Q: What does DFT-HSE06 give for O_i point defect near the interface of a-Al2O3 on a-SiO2 (2.0 Å into the amorphous Al2O3 from interface 1, bonded to 3 Al at charge +2, bonded to 4 Al at charge -2) (remark: one site in one model; shallow levels aren't counted; includes a wider rearrangement of the stack; the defect moves or rebonds away from this site)?
A: The stable defect charge at E_F − E_V = 0, with E_V that of a-Al2O3 is 1 e and the equilibrium charge state at E_F = E_C in a-Al2O3 is -2 e.